Calculated properties

| Crystal | Symmetry | Case | Method | Remark | Result |
|---|---|---|---|---|---|
| Sc$_4$Pt$_2$PdNi | R$\bar{3}$m, no. 166 | at 8 GPa | r²SCAN | - | density of states within about 0.2 eV of the Fermi energy 0.590 states/eV per atom |
| CuNiPt$_2$ | P$\bar{1}$, no. 2 | - | HSE06 | - | density of states within about 0.2 eV of the Fermi energy 0.301 states/eV per atom; spin polarization P close to the Fermi level -17.94 %; maximum site-projected spin moment 1.401 Bohr magnetons |
| TiNi$_2$Al$_5$ | I4/mmm, no. 139 | - | r²SCAN | - | density of states within about 0.2 eV of the Fermi energy 0.291 states/eV per atom |
| Ta2WGe2 | P4/mbm | +1.5% biaxial strain in the (001) plane | r²SCAN | - | density of states within about 0.2 eV of the Fermi energy 0.517 states/eV per atom; strain energy per atom 7.630 meV atom⁻¹; mean in-plane normal stress in the tension-positive convention 4.904 GPa |
| SrCuGe | P6$_3$/mmc, no. 194 | - | PBEsol | - | density of states within about 0.2 eV of the Fermi energy 0.803 states/eV per atom; polycrystalline shear modulus in the Voigt-Reuss-Hill approximation 28.21 GPa; Young's modulus (Voigt–Reuss–Hill average) 73.02 GPa; elastic modulus C$_{11}$ 110.0 GPa; elastic modulus C$_{12}$ 63.34 GPa; elastic modulus C$_{13}$ 30.06 GPa |
| TiPt$_3$Al$_5$ | Imm2, no. 44 | - | r²SCAN | - | density of states within about 0.2 eV of the Fermi energy 0.547 states/eV per atom |
| Ti$_2$V$_3$Mo | R$\bar{3}$m, no. 166 | - | r²SCAN | - | density of states within about 0.2 eV of the Fermi energy 1.489 states/eV per atom; polycrystalline shear modulus in the Voigt-Reuss-Hill approximation 45.21 GPa; Young's modulus (Voigt–Reuss–Hill average) 124.6 GPa; elastic modulus C$_{11}$ 224.0 GPa; elastic modulus C$_{12}$ 140.3 GPa; elastic modulus C$_{13}$ 133.2 GPa |
| Ti$_3$Ni$_2$Cu$_2$Al | Pmm2, no. 25 | - | PBEsol | - | density of states within about 0.2 eV of the Fermi energy 0.960 states/eV per atom |
| Pt4MgGa5 | Cm | +1% uniaxial strain along [001] | r²SCAN | - | density of states within about 0.2 eV of the Fermi energy 0.244 states/eV per atom; strain energy per atom 0.630 meV atom⁻¹; applied uniaxial stress (σ > 0 for tension) 1.238 GPa |
| Mg$_5$Pd$_4$Pt | P4/mmm, no. 123 | +3.38% shear strain between [100] and [001] | N12-SX | doubtful | density of states within about 0.2 eV of the Fermi energy 0.209 states/eV per atom |
| GaAlTe$_2$ | I4/mcm, no. 140 | on the lattice of GaAlSe2 | LDA | - | density of states within about 0.2 eV of the Fermi energy 0.063 states/eV per atom |
| LaAu | Pm-3m | - | HSE06 | - | density of states within about 0.2 eV of the Fermi energy 0.583 states/eV per atom; average v$_F$ 7.736 10⁵ m/s |
| PbCd$_4$S$_3$Te$_2$ | I4/mmm, no. 139 | - | WC | - | density of states within about 0.2 eV of the Fermi energy 0.196 states/eV per atom |
| 2H-niobium disulfide | - | started as trigonal prismatic (2H) | HSE06+D3(BJ) | - | density of states within about 0.2 eV of the Fermi energy 0.711 states/eV per atom; polycrystalline shear modulus in the Voigt-Reuss-Hill approximation 30.74 GPa; Young's modulus (Voigt–Reuss–Hill average) 79.76 GPa; elastic modulus C$_{11}$ 202.0 GPa; elastic modulus C$_{12}$ 78.55 GPa; elastic modulus C$_{13}$ 11.66 GPa |
| Ca$_3$NiN$_2$O | P4/mmm, no. 123 | - | PBEsol | not the ground state | density of states within about 0.2 eV of the Fermi energy 0.280 states/eV per atom; spin polarization P close to the Fermi level -27.08 %; maximum site-projected spin moment 0.892 Bohr magnetons |
| HfNi2Si2 | I4/mmm | -1.5% uniaxial strain along [100] | HSE06 | - | density of states within about 0.2 eV of the Fermi energy 0.324 states/eV per atom |